monoclinic Lu6Ge4O17 (P2/c) | DFT-r2SCAN | linear pressure coefficient of Eg: 12.1 meV/GPa | calculated bandgap volume deformation potential αV: -1.46 eV | calculated logarithmic volume derivative of the minimum direct bandgap: -1.46 eV | modulus of hydrostatic compression: 121 GPa